Zr3GeO8 [P2/m] by HSE06 => calculated VBM–CBM gap 3.88 eV
SiO₂ (silicon(IV) oxide) [C222₁], +1% equibiaxial strain in (001) by WC => calculated VBM–CBM gap 5.78 eV [measured: unstrained SiO2 (amorphous): band gap = 8.9 eV (approximate)]
HfTiO₄ (hafnium titanate) [Pc] by r2SCAN => calculated VBM–CBM gap 3.30 eV [measured: HfTiO4 (orthorhombic, Pbcn): optical gap = 3.42 eV (nanostructure, nanocrystalline sputtered film, allowed indirect transition, optical transmission)]
ScGe₂SbTe₅ [P3m1] by HSE06 => calculated VBM–CBM gap 0.65 eV
Li₃FeN₂ (lithium nitridoferrate(III)) [Ibam] by RPBE => calculated VBM–CBM gap 0.00 eV
O1-NiO2 [P-3m1] by PBE0 => calculated VBM–CBM gap 2.96 eV
BiSbTe₃ [R3m] by WC => calculated VBM–CBM gap 0.00 eV
Ge2V2O5 [P-3m1] by LDA (VWN) => calculated VBM–CBM gap 0.00 eV
BaSrZr₂O₆ [Pmm2], ε_[001] = +2.4%, uniaxial by LAK => calculated VBM–CBM gap 4.17 eV
CdBe₅Sb₄ [P4̄2m] by BLYP => calculated VBM–CBM gap 0.00 eV
GaBP₂ [P3m1], +1.6% equibiaxial strain in (0001) by HSE06@PBE => calculated VBM–CBM gap 1.19 eV
In2ClI [Amm2], +3.6% biaxial strain in the (001) plane, other dimensions held by HSE06 => calculated VBM–CBM gap 1.76 eV